Formula  Case  Method  Remark  Result
ruthenium thermal ALD on the Ru(0001) surface by alternating RuCl4 and O2 pulses  doses: 10 Pa for 2 s then 100 Pa for 10 s, with 5 s purges  a mean-field microkinetic model on r2SCAN+rVV10//rev-vdW-DF2 (worse than guessing on published processes)  this model missed its lab check; the precursor may be bound too weakly, as this method favours another spin; no growth of Ru, with solid RuO2 favoured; that may be false, as this functional puts deposition too far uphill; the outcome rests on a by-product's vapour pressure, which is very unsure  net Ru growth per cycle (400 °C) 0.00 atoms/nm²
thermal ALD of RuSi on Ru/Si-terminated CsCl-type RuSi(110) from Ru(dmbd)(CO)3, then SiH2I2  doses: 10 Pa for 2 s then 100 Pa for 10 s, with 5 s purges, dmbd: 2,3-dimethylbutadiene  a mean-field microkinetic model on RPBE//rev-vdW-DF2 (worse than guessing on published processes)  this model missed its lab check; growth from the precursor alone may be false; the model has no sink for the precursor's carbon, so any that stays limits growth; some by-products' volatility is assumed; no growth of RuSi; that may be false, as this functional puts deposition too far uphill  net Ru growth per cycle (100 °C) 0.00 atoms/nm²; net Si growth per cycle (100 °C) 0.00 atoms/nm²; net Ru growth per cycle (200 °C) 0.00 atoms/nm²; net Si growth per cycle (200 °C) 0.00 atoms/nm²; net Ru growth per cycle (300 °C) 0.00 atoms/nm²; net Si growth per cycle (300 °C) 0.00 atoms/nm²